Calculated properties

OH-terminated α-cristobalite SiO$_{2}$(101) bearing 4.9 single Si–OH groups per square nanometer, C atom (in C8H8O2Ru; bonded to H, 2 C and Ru; one of 4 alike) of the adsorbed product of the step Ru(chd)(CO)3 → Ru(chd)(CO)2* + CO (chd = 1,3-cyclohexadiene), at a coverage of 0.61/nm² | HSE06 ΔSCF on r2SCAN+rVV10 geometries (remark: not checked against measurements; the product may have lower forms) | core-level C 1s binding-energy shift (relative to C bonded to H, 2 C and Ru in gaseous Ru(chd)(CO)3, C-C 1.43 to 1.51 Å, C-Ru 2.22 Å): -0.35 eV
clean β-Si$_{3}$N$_{4}$(0001) surface, C atom (bonded to 3 C) of intact adsorbed Ru(EtCp)2, at a coverage of 0.67/nm² | r2SCAN ΔSCF on r2SCAN+rVV10 geometries (remark: not checked against measurements; the surface is metastable, as it has a lower form; partly dissociated, with a bond stretched by over 18%; less sure, as electrons probably drifted into a level that the hole pulls down) | core-level C 1s binding-energy shift (relative to C bonded to 3 C and Ru in gaseous Ru(EtCp)2): 0.20 eV | final-state (screening) part of the C 1s shift (relative to C bonded to 3 C and Ru in gaseous Ru(EtCp)2): -1.79 eV
amorphous HfO$_{2}$ with 6.7 OH groups/nm², C atom (in C12H29N3Ta; bonded to 2 H, N and C; one of 4 alike) of the adsorbed product of the step O-H* + Ta(NtBu)(NEt2)3 → O-Ta(NtBu)(NEt2)2* + HNEt2, at a coverage of 0.84/nm² | PBEsol ΔSCF on r2SCAN+rVV10 geometries (remark: not checked against measurements; one small patch, and a learned potential made the glass; the product may have lower forms) | core-level C 1s binding-energy shift (relative to C bonded to 2 H, N and C in gaseous Ta(NtBu)(NEt2)3, a mean over 6 such atoms): -0.88 eV
wurtzite (B4) ZnO with a bare (10-10) surface, C atom (in C3H7O; bonded to H, O and 2 C) of the adsorbed product of the step Ti(OiPr)4 → Ti(OiPr)3* + OiPr*, at a coverage of 0.75/nm² | r2SCAN ΔSCF on r2SCAN+rVV10 geometries (remark: not checked against measurements; the product may have lower forms) | core-level C 1s binding-energy shift (relative to C bonded to H, O and 2 C in gaseous Ti(OiPr)4): -0.85 eV | initial-state part of the C 1s shift (relative to C bonded to H, O and 2 C in gaseous Ti(OiPr)4): 0.22 eV | final-state (screening) part of the C 1s shift (relative to C bonded to H, O and 2 C in gaseous Ti(OiPr)4): -1.07 eV
α-Al$_{2}$O$_{3}$(0001) chlorinated to 5.1 terminal Cl and 5.1 bridging OH per nm², C atom (in C6H18N3Zr; bonded to 3 H and N; one of 6 alike) of the adsorbed product of the step O-H* + Zr(NMe2)4 → O-Zr(NMe2)3* + HNMe2, at a coverage of 0.73/nm² | PBEsol ΔSCF on r2SCAN+rVV10 geometries (remark: not checked against measurements; the product may have lower forms) | ΔBE C 1s vs. isolated Zr(NMe2)4 molecule (C bonded to 3 H and N, 8-atom average): 1.43 eV
(001)-oriented anatase TiO$_{2}$ after surface hydroxylation (4.7 × 10¹⁴ terminal OH groups/cm²), C atom (in C4H8O; bonded to H, O and C, and to O of the surface) of reacted butanal (turned into C4H9O2 (with OH from the slab, on Ti)), at a coverage of 0.78/nm² | HSE06 ΔSCF on r2SCAN+rVV10 geometries (remark: not checked against measurements; the real surface's full reconstruction is left out; other products may be lower) | core-level C 1s binding-energy shift (relative to C bonded to H, O and C in gaseous butanal): -0.42 eV
Si(100)-(2×1), with one F on each dimer atom, C atom (in C2H5; bonded to 3 H and C) of reacted AlEt3 (split into C4H10AlF (with F from the slab, on F) and C2H5 (on Si)), coverage 0.85 per nm² | HSE06 ΔSCF on r2SCAN+rVV10 geometries (remark: not checked against measurements; other products may be lower) | shift in carbon 1s binding energy from that of carbon bonded to 3 H and one C in the gas-phase AlEt3 monomer: 0.05 eV
half-monolayer (2×1) phase of O in triply coordinated sites on Mo(110), C atom (bonded to 3 H and N; one of 8 alike) of intact adsorbed Zr(NMe2)4, at a coverage of 0.89/nm² | r2SCAN ΔSCF on r2SCAN+rVV10 geometries (remark: not checked against measurements; partly dissociated, with a bond stretched by over 18%) | core-level C 1s binding-energy shift (relative to C bonded to 3 H and N in gaseous Zr(NMe2)4, a mean over 8 such atoms, after adding the adsorbate-free surface's work function): -0.53 eV | initial-state part of the C 1s shift (relative to C bonded to 3 H and N in gaseous Zr(NMe2)4, a mean over 8 such atoms, after adding the adsorbate-free surface's work function): 1.45 eV | final-state (screening) part of the C 1s shift (relative to C bonded to 3 H and N in gaseous Zr(NMe2)4, a mean over 8 such atoms, after adding the adsorbate-free surface's work function): -1.98 eV
SiO$_{2}$ on a 4H-SiC(1-100) substrate, added C atom (bonded to 3 C at 1.41 to 1.55 Å; 0.9 Å into the 4H-SiC from the interface) at interstitial C (charge 0; 0.9 Å into the 4H-SiC from the interface) in a stack | r2SCAN ΔSCF on HSE06 geometries (remark: atoms' shifts narrowly missed their lab check; one small model of the interface; includes a wider rearrangement of the stack; atoms move off their sites) | C 1s XPS chemical shift from the mean binding energy in the defect-free 4H-SiC interior: 2.35 eV
4H-CSi, vanadium atom occupying a Si lattice site, 4H polytype, charge +1, on the Si site with 4 C at 1.89 to 1.90 Å, atom: C with 1 V at 1.91 Å and 3 Si at 1.91 Å, 1.9 Å from the defect | HSE06 ΔSCF on r2SCAN geometries (remark: such values missed their lab check) | C 1s binding energy shift with respect to the corresponding site in the pristine bulk: 0.53 eV | C 1s core-level shift with respect to the site-averaged pristine bulk value: 0.51 eV